Calculated properties

With r2SCAN, we obtain for solute Cu atoms in IrSi (iridium monosilicide) (No. 62) (element-rich limits at μi = μi(pure element) or where a vacancy formation energy reaches zero, other compounds neglected) (remark: this method missed its lab check; this route is in doubt) an equilibrium activation energy for diffusion by the Ir vacancy mechanism, relative to its most stable site (Ir-rich limit) of 4.94 eV and a Si-rich equilibrium activation enthalpy of diffusion via V_Ir, with its most stable site as the zero of energy of 3.48 eV.